Calculated properties

| formula | symmetry | system | expt. | method | computed VBM–CBM gap [eV] |
|---|---|---|---|---|---|
| CuInSn | P4/nmm | (100) surface, 11.2 Å film | - | PBEsol | 0.0 |
| PdF4 | - | (100) film, about 12 Å thick, with Br for the outermost F | - | HISS | 1.4 |
| FrAlGe | P4/nmm | (1 0 0) surface plane, slab thickness = 10.8 Å | - | HSE06 | 0.0 |
| RuCoCu2 | P4/mmm | (1 1 0) surface plane, slab thickness = 7.1 Å | - | PBEsol | 0.0 |
| Ni6Co2Cu3Al | Immm | - | - | r²SCAN | 0.0 |
| Cd2ZnTe3 | C2 | (100) surface, 13.5 Å film | - | GAM | 1.3 |
| Na2TlPS4 | I-42m | - | - | r2SCAN+rVV10 | 3.0 |
| Ga2BAs3 | I-4m2 | - | - | HSE06 | 1.3 |
| Bi2CuO4 | I4/mmm | - | Bi2CuO4 (P4/ncc): band gap 1.75 eV | LDA | 0.0 |
| SrAuZn3 | I4mm | - | - | r2SCAN+SOC | 0.0 |
| Cs4TlCl5 | I4 | (1 1 0) surface plane, slab thickness = 7.6 Å | - | LDA | 3.8 |
| SrAg5Se4 | Immm | (1 0 0) surface plane, slab thickness = 8.4 Å | - | HSE06 | 1.0 |
| K3BAs2 | C2/c | - | - | HSE06 | 2.0 |
| CaRuCuSi2 | - | (100) film, ca. 8 Å thick | - | HSE12s | 0.0 |
| BaMg2As2 | I4/mmm | - | - | HSE06 | 1.1 |
| Sm3YRh4 | Im-3m | - | - | PBEsol | 0.0 |